{"formula": "ordered Ge0.25Si0.75", "sg": "P2/m", "case": "-2.4% biaxial strain in the (100) plane", "xc": "r²SCAN", "longest distance from Si to its first shell of neighbours [Å]": 2.377, "strain normal to the (100) plane [%]": 1.005}
{"formula": "Zr-Ni-Au-In compound Zr2NiAuIn", "sg": "Cmmm", "xc": "PBEsol", "formation energy [eV per atom]": -0.6}
{"formula": "cadmium indium gallium selenide (CdInGaSe4)", "sg": "I-4", "case": "-3% biaxial strain in the (110) plane", "xc": "r²SCAN", "volume [Å³ per atom]": 26}
{"formula": "barium zirconium titanium oxide (Ba3ZrTi2O9)", "sg": "Pmm2", "case": "at 1.5 GPa", "xc": "PBE", "electron effective mass [electron masses]": 0.70}